First-principles data

harmonic transition-state theory on rev-vdW-DF2 gives CHCHC(a) → CHC(a) + CH(a) on iodine-precovered rhodium (111) at 4.0 I nm⁻² (1.01 nm² of surface per periodic cell) (remark: this method missed its lab check on clean surfaces' barriers) a log10(k$_{f}$/s⁻¹) at 200 °C of 1.2, a log10(k$_{f}$/s⁻¹) at 300 °C of 3.4, a log10(k$_{f}$/s⁻¹) at 400 °C of 4.9 and a 300 °C reverse rate constant per site at unit coverages, log10(k/s⁻¹) of 5.4.
RPBE + defect scattering theory gives a substitutional Pb atom (PbIr) in iridium [Fm$\bar{3}$m] a Δρ$_{0}$/c in the dilute limit of 4.34 μΩ cm per at.%.
LAK on r2SCAN geometries gives an O atom (bonded to 1 In, 1 Ga and 1 Zn at 1.91 to 2.02 Å) in amorphous In-Ga-Zn oxide (In:Ga:Zn = 1:3:2) (defect-free, quenched sample 1) (remark: such values missed their lab check; a learned potential made the glass) a nuclear quadrupole coupling constant C_Q of ¹⁷O of 4.82 MHz.
LAK on r2SCAN geometries gives an O atom (bonded to 3 In and 1 Ga; 3.90 Å from the defect) at an O vacancy holding two H (charge +2; as one H on metal and a hydroxyl; the missing O was bonded to 3 In and 1 Zn; nearest metals In at 1.9 Å, In at 2.3 Å, Zn at 2.6 Å, In at 2.8 Å and In at 3.4 Å) in non-crystalline In–Ga–Zn oxide with [In]:[Ga]:[Zn] = 10:1:1 (remark: such values missed their lab check; a learned potential made the glass) a nuclear quadrupole coupling constant C_Q of ¹⁷O of -3.08 MHz.
r2SCAN+rVV10 predicts that the reaction O-H* + MoCl5 → O-MoCl4* + HCl at a full inhibitor layer of 3-hexyne (bound by hexyne + H* → C6H11*; 2.7 per nm²) on amorphous TiO2 with 4.1 OH per nm² (1.46 nm² cell) (remark: not checked against measurements; from a constrained structure, not a true saddle; one patch of a glass that a learned potential made) has an apparent activation energy relative to the separated reactants of -0.41 eV, an activation energy E$_{a}$ referenced to the adsorbed state of 0.58 eV and an inhibitor-induced shift in transition-state energy (inhibited minus uninhibited surface, each at its best site) of 0.58 eV.
harmonic transition-state theory on rev-vdW-DF2 predicts that the dissociation of adsorbed MoOCl$_{4}$ into adsorbed MoCl$_{4}$ and O on Mo-covered, Si-terminated tetragonal MoSi$_{2}$(112) (19.4 Mo nm⁻²) (1.24 nm² of surface per periodic cell) (remark: this method missed its lab check on clean surfaces' barriers; the surface itself rearranges; the layer rearranges into a lower form than its reference; an adsorbed state may be short-lived; it may split as it lands; the barrier may be far too high, as the path may not begin at the reactant's lowest pose; only an estimate, as no saddle converged; may be too fast, as any rise to the separated fragments isn't counted) has a log10(k$_{f}$/s⁻¹) at 200 °C of 8.8, a log10(k$_{f}$/s⁻¹) at 300 °C of 9.5 and a log10(k$_{f}$/s⁻¹) at 400 °C of 10.0.
ωB97X-D3(BJ) predicts that gaseous GaCl2I (name: dichloroiodogallium) has an energy of zero-point vibrations of 0.093 eV.
r2SCAN+rVV10 gives a 5-layer stack of BN in Ab Bc Ca Bc Ab stacking (sites lettered from the bottom, anions in capitals) (remark: not checked against measurements) a M-point conduction-band minimum (CBM) measured from the upper-surface vacuum level of -1.353 eV, a contribution of layer 1 from the bottom to the conduction band minimum of 6 %, a contribution of layer 2 from the bottom to the conduction band minimum of 19 %, a contribution of layer 3 from the bottom to the conduction band minimum of 51 %, a contribution of layer 4 from the bottom to the conduction band minimum of 19 % and a contribution of layer 5 from the bottom to the conduction band minimum of 6 %.
r²SCAN gives a Be–H defect pair (Be$_{\mathrm{Ga}}$–H$_{\mathrm{i}}$) in beta-gallium oxide (charge +1, at a 4-fold site of Ga, C1 symmetry, atom: the defect's H, with 1 O as neighbours) (remark: a nearby empty level may soften the modes too much) an on-site force constant along the stiffest axis (all other atoms fixed) of 46.6 eV/Å², a middle eigenvalue of the on-site force-constant matrix with all other atoms held fixed of 3.47 eV/Å² and a smallest eigenvalue of the on-site force-constant matrix with all other atoms held fixed of 1.25 eV/Å².
LC-ωPBE predicts that an unsaturated bond on a Si atom bonded to three other Si atoms, close to the interface of HfSiO$_{4}$ on Si(001) (0.6 Å into the Si from interface 1, the upper (001) face of Si against HfSiO4, total charge 0, reaction: Si• + H2O → Si-OH + H) (remark: one path at one site in one model; the released atom ends up bonded, not free; an end point may not be fully relaxed; the path dips below its start; the reactants have a lower arrangement; not checked against measurements) has an E$_{IS}$ − E(DB⁰) − E(H$_{2}$O, gas) of 0.02 eV.
LAK on r2SCAN geometries predicts that an In atom (neighbours O at 2.11, 2.14, 2.17, 2.26, 2.28 and 2.61 Å; nearest metal In at 3.22 Å; 4.19 Å from the defect) at an O vacancy (charge +1; the missing O was bonded to 4 In; nearest metals In at 2.2 Å, In at 2.2 Å, In at 2.3 Å, In at 2.7 Å and In at 3.8 Å) in amorphous In-Ga-Zn oxide (In:Ga:Zn = 4:1:1) (remark: not checked against measurements; a learned potential made the glass; it may ionize in a larger cell; the isotropic part lacks core polarization; this form is never the stable one in HSE06) has an isotropic hyperfine parameter a for In-115 of 160 MHz, a smallest-magnitude principal value of the ¹¹⁵In hyperfine tensor of 158 MHz, a ¹¹⁵In hyperfine interaction along the principal axis of second-strongest coupling of 158 MHz and a principal hyperfine parameter A$_{ii}$ of ¹¹⁵In (largest in magnitude) of 163 MHz.
r²SCAN predicts that an O atom (bonded to 3 In and 1 Zn at 2.07 to 2.25 Å) in amorphous InGaZnO4 of low density (5.24 g/cm³) (defect-free, quenched sample 3) (remark: such values missed their lab check; a learned potential made the glass) has a nuclear quadrupole coupling constant C_Q of ¹⁷O of -2.99 MHz and a η$_{Q}$ of 0.59.